bixbyite indium(III) oxide (Ia-3, cubic), Ir_In defect, charge +2, spin 1, on the In site with 6 O at a mean 2.18 Å, about Ci symmetry, nucleus: In with 6 O at 2.10 to 2.37 Å, 3.37 Å from the atom with the most spin, mean of 2 alike
functional: PBEsol on HSE06 geometries
CQ(¹¹⁵In): -158 MHz
N↑ − N↓ in the atom's Voronoi cell: 0.014 electrons